- tetragonal CoSn2 (space group No. 140): DFT-LDA electronic density of states near the Fermi level (within about 0.4 eV) 0.564 states/eV per atom
- BaMo2F8 (space group Immm), neutral Cu interstitial, 33-atom cell, from the pure elements: HSE06 hybrid DFT (remark: not the ground state) energy of formation 3.0 eV
- CrPd4Au4 (space group I4/mmm): MACE-MPA-0 (machine-learned potential) (remark: not the ground state) C44 58.05 GPa, Poisson's ratio νH in the Hill approximation 0.363, isotropic aggregate VP 3.691 km/s, vt (polycrystal) 1.714 km/s, elastic-constant Debye temperature TD 225.6 K
- tetragonal Y4Rh3Au (space group No. 123), Hf-on-Y substitution (Hf_Y) (13-fold site), 1 in 16: BEEF-vdW (remark: doubtful: it includes the strain energy of another functional's geometry) substitution energy E_sub 0.5 eV